formula	space group	functional	remark	threshold energy for direct absorption of 1 per micrometer [eV]	calculated offset of the absorption onset above the band gap [eV]	threshold energy for direct absorption of 10 per micrometer [eV]	direct optical absorption coefficient α at λ = 589 nm [per μm]	limiting efficiency of a 0.5-micrometre-thick solar cell based on the direct absorption spectrum [%]
Rb₃Cd₂Cl₂F₅	I4/mmm	r2SCAN shifted to the HSE06 gap	-	5.84	0.59	6.95	0.00	0.0
Ho2Be2GeO7	P-421m	r2SCAN shifted to the HSE06 gap	4f levels left out	6.35	0.01	7.16	0.00	0.0
Na2BeGeCl6	R3	r2SCAN+rVV10 shifted to the HSE06 gap	-	5.30	0.09	5.32	0.00	0.0
NaCaLaF₆	P3	r2SCAN shifted to the HSE06 gap	-	9.74	0.09	9.89	0.00	0.0
TlHIF₇	P1̄	r2SCAN shifted to the HSE06 gap	-	5.84	0.13	6.01	0.00	0.0
BiAlCl₆	P2₁/c	r2SCAN+rVV10 shifted to the HSE06 gap	-	5.04	0.16	5.12	0.00	0.0
Zr₅Ti₇O₂₄	P2	r2SCAN shifted to the HSE06 gap	-	4.71	0.19	4.93	0.00	0.0
YAcBi₂O₆	R3	r2SCAN shifted to the HSE06 gap	-	4.34	0.11	4.43	0.00	0.0
La₂ICl₅	Pm	r2SCAN+rVV10 shifted to the HSE06 gap	-	4.78	0.09	4.87	0.00	0.0
RbTlH₂Cl₄	I422	r2SCAN+rVV10 shifted to the HSE06 gap	-	5.29	0.19	5.59	0.00	0.0
Cs₂(N₃)I	P4/mbm	r2SCAN+rVV10 shifted to the HSE06 gap	-	5.50	0.18	5.77	0.00	0.0
Co₂GeF₈	P1̄	r2SCAN+U shifted to the HSE06 gap	-	5.27	0.29	7.09	0.00	0.0
HoYNBr3	C2/m	r2SCAN+rVV10 shifted to the HSE06 gap	4f levels left out	3.36	0.52	4.87	0.00	1.3
C₄H₈ClNO₂S	P2₁/c	r2SCAN+rVV10 shifted to the HSE06 gap	-	4.57	0.01	4.64	0.00	0.0
AcBrClF	R3m	r2SCAN+rVV10 shifted to the HSE06 gap	-	6.02	0.30	6.83	0.00	0.0
Rb₃KTl₂Cl₆	C2/m	r2SCAN+rVV10 shifted to the HSE06 gap	-	5.02	0.11	5.45	0.00	0.0
NbO₂Br (niobium dioxide bromide)	Pnma	r2SCAN+rVV10 shifted to the HSE06 gap	-	2.98	0.26	3.05	0.00	4.6
BaLaScO₄	I4mm	r2SCAN shifted to the HSE06 gap	-	4.96	0.54	5.85	0.00	0.0
thallium(I) nitrate-III	-	r2SCAN shifted to the HSE06 gap	-	4.66	0.11	4.85	0.00	0.0
C₁₀H₁₂ClN₃O	P1̄	r2SCAN+rVV10 shifted to the HSE06 gap	-	4.17	0.04	4.24	0.00	0.0
C₁₂H₁₅BN₂	P2₁/m	r2SCAN+rVV10 shifted to the HSE06 gap	-	4.19	0.21	4.35	0.00	0.0
Rb₂NdYS₄	P2/m	r2SCAN+rVV10 shifted to the HSE06 gap	4f levels left out	3.62	0.46	3.79	0.00	1.0
AgCu(BF₄)₂	P3̄m1	r2SCAN shifted to the HSE06 gap	-	7.03	3.70	9.67	0.00	0.4
KCuCrCl₆	C2	r2SCAN+U+rVV10 shifted to the HSE06 gap	-	2.86	0.03	3.68	0.00	2.8
Cs₆HI₃Cl₂	C2/m	r2SCAN+rVV10 shifted to the HSE06 gap	-	4.55	0.24	4.77	0.00	0.0
Rb₄AtBr₃	Cmmm	r2SCAN+rVV10 shifted to the HSE06 gap	-	4.67	0.24	5.68	0.00	0.0
MnAl2I4Br4	C2/m	r2SCAN+U+rVV10 shifted to the HSE06 gap	-	4.40	0.50	4.69	0.00	0.0
Li₂ZnH₄	Pnma	r2SCAN shifted to the HSE06 gap	-	5.20	0.79	5.36	0.00	0.0
BaPb₂MnCl₈	P2/m	r2SCAN+U+rVV10 shifted to the HSE06 gap	-	4.65	0.40	5.05	0.00	0.0
TlClO₄ (thallium(I) perchlorate)	Pnma	r2SCAN shifted to the HSE06 gap + SOC	-	6.15	0.23	6.32	0.00	0.0
LiVO2(TeO3)	P212121	r2SCAN shifted to the HSE06 gap	-	4.09	0.07	4.20	0.00	0.0
C₂H₂₄Co₂N₂₂O₈	P1̄	r2SCAN+rVV10 shifted to the HSE06 gap	-	3.69	0.15	3.81	0.00	0.7